La4Be5B11O27F (P1) by HSE06 with spin-orbit coupling => ΔE<sub>g</sub> (smallest vertical gap minus band gap, HSE06 with SOC) 0.06 eV, spin–orbit lowering of the HSE06 gap E<sub>g</sub> -0.01 eV
Ti<sub>3</sub>Al<sub>2</sub>O (P4<sub>1</sub>32) by r2SCAN => net magnetic moment μ 0.00 Bohr magnetons per atom
Sr<sub>3</sub>LaFe<sub>2</sub>Mo<sub>2</sub>O<sub>12</sub> (P-4) by r2SCAN => net magnetic moment μ 0.35 Bohr magnetons per atom
Hf<sub>3</sub>TeSe<sub>5</sub> (P31m) by r²SCAN, of the electrons alone, at long wavelengths => birefringence magnitude 1.072, refractive index 3.162
Na<sub>2</sub>Pt<sub>2</sub>Ge (Immm) by r2SCAN => calculated band gap 0.00 eV
(As<sub>2</sub>F<sub>2</sub>)(AsCl<sub>3</sub>)<sub>6</sub> (P-1) by the Bethe-Salpeter equation (on r²SCAN's bands) => S<sub>1</sub> exciton binding energy (BSE) 2.163 eV, E(first non-dark singlet) − E(S<sub>1</sub>) 612 meV, singlet–triplet energy gap ΔE<sub>ST</sub> 1538.2 meV
Na<sub>2</sub>AuP (Cmcm), temperature: 300 by r2SCAN => c-axis phonon thermal conductivity κ<sub>ph</sub> at T = 300 K (Boltzmann transport equation, r²SCAN meta-GGA) 1.46 W/m·K
Ga<sub>9</sub>As<sub>8</sub>N (P1) by r²SCAN+rVV10 => mass per unit volume 5.47 g/cc, signed distance to the hull of all other phases (positive above) 84 meV/atom, energy of cohesion 3.53 eV atom⁻¹
Cs<sub>2</sub>AgAlBr<sub>6</sub> (Fm-3m) by HSE06 => highest Γ-point phonon frequency without LO–TO splitting (HSE06) 258 1/cm, IR intensity of the strongest mode (HSE06) 1607 km/mol per formula unit, summed intensity of all IR-active modes per unit volume with the HSE06 hybrid functional 6.33 km/mol per Å³, relative contribution of the most intense peak to the total infrared intensity at the HSE06 level 79 %, position of the strongest IR peak (HSE06) 258 1/cm
Se<sub>5</sub>S (C2) by HSEsol => ΔE<sub>f</sub> 0.02 eV atom⁻¹
Cu3Nb7O19 (C2) by r²SCAN+U => V/N 11.9 Å³/atom
BaSnS<sub>3</sub> (Pnma) by HSE06+D3 => calculated band gap 1.73 eV
ZrSiO<sub>4</sub> (I4<sub>1</sub>/amd) by HSE06 => calculated minimum vertical gap between the valence and conduction bands 6.73 eV, calculated E<sub>g</sub>^SOC 6.45 eV; vs experiment: band gap = 6.5 eV (body-centred tetragonal, approximate experimental value)
Ir<sub>2</sub>Ga<sub>3</sub> (P-4c2) by r²SCAN, from the Fermi surface => average plasma frequency ω<sub>p</sub> 3.04 eV
PbWSiN<sub>4</sub> (P6<sub>3</sub>) by r2SCAN => ΔE<sub>f</sub> -0.53 eV atom⁻¹
Ca<sub>8</sub>FeGe(001) surface (P4/nmm) by r2SCAN => surface energy 0.45 J/m2
CsIn(SeO<sub>3</sub>)Br<sub>2</sub> (P-1) by HSE06 => ΔE<sub>f</sub> -1.28 eV atom⁻¹
low-temperature phase MnBi(11-22) surface (P6<sub>3</sub>/mmc) by r2SCAN => surface energy 0.60 J/m2
Ta<sub>3</sub>Ge (P4<sub>2</sub>/n), gap: HSE06 by Meep, on PBEsol => mask's best-focus shift between two pitches 5.9 nm, contrast of the reticle's dense line/space pattern 95.3 %
CuBeF<sub>4</sub> (C2/c) by r²SCAN+U => mass per unit volume 3.70 g/cc, signed distance to the hull of all other phases (positive above) 25 meV/atom
Cu<sub>3</sub>Ge<sub>2</sub>Si<sub>3</sub>P<sub>6</sub>(211) surface (I-43m) by r2SCAN (remark: perhaps lowered by a distortion) => surface energy 1.03 J/m2
Hg<sub>5</sub>Bi<sub>2</sub> (R-3m) by r²SCAN+D4, from the Fermi surface => average plasma frequency ω<sub>p</sub> 6.42 eV
Zn4Se3S (P-43m) by r²SCANh => ΔE<sub>f</sub> -0.93 eV atom⁻¹
Fe<sub>2</sub>CoP<sub>6</sub> (P-1) by r2SCAN => signed distance to the hull of all other phases (positive above) 21 meV/atom